First-principles data

Within SCAN+rVV10, Sr2TeSeV4O16 (space group C2/m) is found to have a formation energy per atom of -2.36 eV atom⁻¹.
Zr2GaSeS3 (space group C2/m) was studied in r2SCAN (remark: doubtful: it includes the strain energy of another functional's geometry), where its formation energy per atom equals -1.40 eV atom⁻¹.
Within MACE-MPA-0 (machine-learned potential), Au2GaSn2 (space group Cmc21) is found to have a formation energy per atom of -0.14 eV atom⁻¹.
Within PET-OMAD-S (machine-learned potential), Hf4ZrAl (space group P-6) is found to have a formation energy per atom of -0.13 eV atom⁻¹.
Within LDA, Ni4GeSi3 (space group Cmc21) (remark: doubtful: it includes the strain energy of another functional's geometry) is found to have a formation energy per atom of -0.53 eV atom⁻¹.
Within r2SCAN, CdHgSnSiP4 (space group Ama2) is found to have a formation energy per atom of -0.09 eV atom⁻¹.
chalcopyrite ZnGeAs2 (space group I-42d) was studied in SOGGA11, where its formation energy per atom equals -0.08 eV atom⁻¹. In experiments on it, the formation enthalpy is -73.2 kJ/mol.
MgLaYAl (space group F-43m) was studied in MACE-MPA-0 (machine-learned potential), where its formation energy per atom equals -0.28 eV atom⁻¹.
Within PET-OMat-S (machine-learned potential), Ni2BiSbP2 (space group P21) is found to have a formation energy per atom of -0.17 eV atom⁻¹.
PdPt3Te5Se3 (space group R3) was studied in LDA, where its formation energy per atom equals -0.29 eV atom⁻¹.
Within PBEsol, Cs2HgF6 (space group Fm-3m) is found to have a formation energy per atom of -1.82 eV atom⁻¹.
Within r2SCAN+SOC, BaBiS2F (space group P4/nmm) (remark: doubtful: it includes the strain energy of another functional's geometry) is found to have a formation energy per atom of -1.92 eV atom⁻¹.
Within PBEsol, ScAuSn (space group P-62m) is found to have a formation energy per atom of -0.68 eV atom⁻¹.
Within PBEsol, ScNb2O6 (space group P21/c) is found to have a formation energy per atom of -2.94 eV atom⁻¹.
Nb5Co (space group Cmmm) was studied in MACE-MPA-0 (machine-learned potential), where its formation energy per atom equals -0.01 eV atom⁻¹.
La6InGe2 (space group P-62m) was studied in vdW-DF-C09 (remark: doubtful: it includes the strain energy of another functional's geometry), where its formation energy per atom equals -0.53 eV atom⁻¹.